Calculated properties

compound; system; theory; remark; result
m-zirconium(IV) oxide; niobium-for-zirconium substitution complexed with a silicon-for-zirconium substitution, charge -1, spin 1, about C1 symmetry, nucleus: O with 2 Zr at 2.04 to 2.12 Å and 1 Nb at 2.18 Å, 2.18 Å from the atom with the most spin; PBEsol on HSE06 geometries; -; "¹⁷O hyperfine coupling (A_xx + A_yy + A_zz)/3 1.42 MHz; anisotropic ¹⁷O hyperfine coupling constant b (A∥ = a + 2b) 1.74 MHz; nuclear quadrupole coupling constant of ¹⁷O 1.13 MHz; Voronoi spin population of the atom 0.054 electrons"
pristine Ir(111); "C atom (in C11H10Co2O5; bonded to O and Co; one of 3 alike) of the adsorbed product of the step CCTBA → CO* + C11H10Co2O5* (CCTBA dissociates at its Co-C bond), θ = 0.98 nm⁻²"; r2SCAN ΔSCF on r2SCAN+rVV10 geometries; "not checked against measurements; the product may have lower forms; a charge-transfer final state, so the main line may lie higher"; "core-level C 1s binding-energy shift (relative to C bonded to O and Co in gaseous CCTBA, a mean over 6 such atoms, after adding the adsorbate-free surface's work function) -1.47 eV; final-state (screening) part of the C 1s shift (relative to C bonded to O and Co in gaseous CCTBA, a mean over 6 such atoms, after adding the adsorbate-free surface's work function) -1.93 eV"
surface obtained by adding 14.3 F atoms per nm² to bare Mo(110); recoil ejection of F from the surface, outward normal impulse on an outermost fluorine atom bound to the surface via 2 molybdenum neighbors, recoil energy 5.598 eV, one trajectory in a 0.84 nm² simulation cell at 0 K; r2SCAN molecular dynamics; -; "F kinetic energy perpendicular to the surface at 7.41 fs 4.41 eV; F kinetic energy perpendicular to the surface at 16.27 fs 2.79 eV; F kinetic energy perpendicular to the surface at 25.51 fs 1.78 eV; F kinetic energy perpendicular to the surface at 39.66 fs 1.14 eV; F kinetic energy perpendicular to the surface at 56.27 fs 0.93 eV"
a-InGaZnO (In:Ga:Zn = 3:2:1); "In atom (bonded to 6 O; 3.73 Å from the defect) at an O vacancy (charge +2; the missing O was bonded to 1 In and 2 Ga; nearest metals In at 2.2 Å, Ga at 2.4 Å, Ga at 3.2 Å, In at 3.7 Å and Ga at 3.8 Å)"; r2SCAN; "not checked against measurements; a learned potential made the glass; without the cell's charged background, about 0.2 eV higher per unit of positive charge; with the core hole its sign may differ"; "initial-state chemical shift of the In 1s binding energy from its mean in the defect-free film -0.07 eV; change in the atom's initial-state In 1s binding energy on introducing the defect 0.03 eV"
[Sr(C4H4O6)(H2O)6](aq); "dodecahedral, singlet, ligand bound by 2 carboxyl O, protonated at alcohol O ×2; ligand, in any protonation state: L-tartrate"; ωB97M-V/SMD//B3LYP-D4 with no outer waters; -; "highest occupied orbital eigenvalue ε_H -9.529 eV; E(LUMO) (may correspond to a diffuse state) 0.415 eV; ΔE_solv (continuum model) -281.8 kJ/mol; electric dipole moment 26.89 D"
zinc monoxide; silver-for-zinc substitution complexed with a silicon-for-zinc substitution, charge +2, spin 1/2, about C1 symmetry, nucleus: Zn with 4 O at 1.96 to 2.02 Å, 2.95 Å from the atom with the most spin; HSE06; the isotropic part lacks core polarization; "smallest-magnitude principal value of the ⁶⁷Zn hyperfine tensor -5.09 MHz; middle ⁶⁷Zn A-tensor principal value (ordered by magnitude) -5.30 MHz; largest-magnitude principal value of the ⁶⁷Zn hyperfine tensor -7.67 MHz"
amorphous In-Ga-Zn oxide (In:Ga:Zn = 1:3:6); "In atom (neighbours O at 2.09, 2.10, 2.12, 2.17 and 2.24 Å; nearest metal Zn at 3.07 Å; 3.22 Å from the defect) at an O vacancy with one H 2.8 Å away (charge 0; as H on metal; the missing O was bonded to 2 In, 1 Ga and 1 Zn; the metals nearest to the vacant site are In at 1.2 Å, Zn at 1.9 Å, Ga at 2.5 Å, In at 3.2 Å and Zn at 3.4 Å)"; r2SCAN; "a learned potential made the glass; it may ionize in a larger cell; this form is never the stable one in HSE06"; "atomic s spin population ρ_s in the PAW sphere 0.002 electrons; p-orbital spin population in the atom's PAW sphere 0.000 electrons; d contribution to the atomic spin moment inside the PAW sphere 0.000 electrons"
product complex of the gas-phase ligand exchange V(N(CH3)2)4 + AlH3 → VH(N(CH3)2)3 + AlH2(N(CH3)2); in the doublet electronic state; ωB97X-D3(BJ); -; "distance between the Al and N atoms that become bonded in the reaction 1.91 angstrom; Mayer bond index of the Al-N bond that the reaction creates 0.66"
the aqueous cleavage of the Si-C bond of SiF3-CH2CH2SiH3 (a cluster model of SiC or SiCO) by HF; 3 further explicit waters, etchant at 1 mol/L, associative path; PBE0-D3(BJ)/SMD//B3LYP-D4; this method missed its lab check; "G_rel of the reactant complex (RC) at 25 °C, with the infinitely separated reactants set to zero 30.5 kJ/mol; G_rel of the 1st TS (Si–F formation with 2-fold H transfer, 25 °C, separated reactants as reference) 49.3 kJ/mol; ΔG_IM relative to the sum of the isolated reactants (adduct intermediate, T = 25 °C) 28.6 kJ/mol; Gibbs energy of the second transition state relative to the separated reactants (Si-O forms, Si-C breaks and 2 H transfers, 25 °C) 133.9 kJ/mol; ΔG of the product complex vs. separated reactants (25 °C) -67.8 kJ/mol"
ML WS2; one impact of a neutral 25 eV Ar atom, normal incidence, impact line 0.49 Å from a top S atom and 1.42 Å from a W atom 1.6 Å below the top, slab at 0 K; r2SCAN molecular dynamics; one trajectory, not a mean; "final KE of the retained atoms (t = 639 fs) 8.23 eV; final potential energy gain after 639 fs 7.50 eV; time-integrated power lost through damping to the surrounding solid at the end of the 639 fs trajectory 4.29 eV"
gaseous SiMe3(NH2); name: aminotrimethylsilane; G0W0@ωB97X-D3(BJ)//ωB97X-D3(BJ); -; "ionisation energy of occupied level 7, counted from the highest, degenerate levels grouped 14.3 eV; ionisation energy of occupied level 8, counted from the highest, degenerate levels grouped 14.6 eV; ionisation energy of occupied level 9, counted from the highest, degenerate levels grouped 16.5 eV; ionisation energy of occupied level 10, counted from the highest, degenerate levels grouped 16.5 eV"
substitutional zinc (Zn_Al) near the interface in an amorphous Al2O3-on-In3GaZn2O8 stack, both layers amorphous; interface 1, depth 1.3 Å into a-Al2O3, 4 oxygen neighbors; HSE06; "one site in one model; includes a wider rearrangement of the stack; involves a charge at which the stack's own anions bond to each other; this method missed its lab check"; "(+1/-1) charge transition level above the a-In3GaZn2O8 VBM 1.14 eV; CTL (+1/-1) depth below the a-In3GaZn2O8 CBM 1.12 eV; (+1/-1) charge transition level above the a-Al2O3 VBM 1.03 eV; CTL (+1/-1) depth below the a-Al2O3 CBM 4.40 eV"